{"compound": "diamond cubic silicon", "system": "Zn_Si-C_Si associate, charge -1, spin 1/2, about Cs symmetry, nucleus: Si with 3 Si at 2.33 to 2.37 Å and 1 Zn at 2.51 Å, with the most spin, mean of 2 alike", "method": "HSE", "remark": "the isotropic part lacks core polarization", "isotropic ²⁹Si hyperfine coupling a [MHz]": -131, "axial ²⁹Si hyperfine coupling b (A∥ = a + 2b) [MHz]": -26.3}